Simulation summary

crystal, space group, case, method, result
Cd₂Zn₃S₃Se₂, R3m, uniaxial strain ∥ [0001]: -3%, Stillinger-Weber (force field), ΔE vs. the undeformed cell 7.335 meV per atom; uniaxial stress (tension positive) -3.409 GPa
GaAlB₂N₄, Cm, (100) in-plane biaxial strain of -1%, MACE-MPA-0 (machine-learned potential), ΔE vs. the undeformed cell 2.603 meV per atom; mean biaxial stress (tension positive) -5.050 GPa
SnSi₅Ge₆, C2, "uniaxial [010] strain of +3%, laterally clamped", GGA-PBE, ΔE vs. the undeformed cell 7.539 meV per atom; uniaxial stress (tension positive) 3.415 GPa
Zr3Nb3SnSb, R3, +2.25% shear strain between [1-100] and [0001], PET-OMat-S (machine-learned potential), ΔE vs. the undeformed cell 1.323 meV per atom; shearing stress (τ) 0.946 GPa
Ti₆InPb, P6̄m2, (112̄0) in-plane biaxial strain of -3%, PET-OMAD-S (machine-learned potential), ΔE vs. the undeformed cell 6.667 meV per atom; mean biaxial stress (tension positive) -2.841 GPa
HfTiO4, Cm, +2% biaxial strain in the (010) plane, GGA-PBE, ΔE vs. the undeformed cell 9.172 meV per atom; mean biaxial stress (tension positive) 5.367 GPa
trigonal PtBi₂, P31m, (0001) in-plane biaxial strain of +1.2%, PET-MAD-S 1.6 (machine-learned potential), ΔE vs. the undeformed cell 1.489 meV per atom; mean biaxial stress (tension positive) 0.693 GPa
WN₂, P6₃/mmc, uniaxial strain ∥ [0001]: +1.2%, GGA-PBE, ΔE vs. the undeformed cell 3.602 meV per atom; uniaxial stress (tension positive) 10.10 GPa